{"formula": "Er2Rh3Ga", "sg": "R-3m", "case": "element: H", "xc": "DFT-r2SCAN", "remark": "4f levels left out", "mean binding energy of H in the voids [eV per atom]": 0.27, "swelling on filling with H [%]": 7.0, "H atoms taken up per formula unit": 2, "energy above rivals once filled with H [meV per atom]": 53, "volume that each H atom adds [Å³]": 3.7}
{"formula": "Ba2CoSbO6", "sg": "P63mc", "xc": "r2SCAN+U", "formation energy [eV/atom]": -2.25}
{"formula": "ErScIr4Si4", "sg": "Pmma", "xc": "DFT-PBE", "formation energy [eV/atom]": -0.99}
{"formula": "ThC7", "sg": "C2/m", "xc": "DFT-r2SCAN", "density [g/cm³]": 6.02, "energy above competing phases [meV/atom]": 73, "cohesive energy [eV/atom]": 7.48, "states at Fermi level [per eV per atom]": 0.29}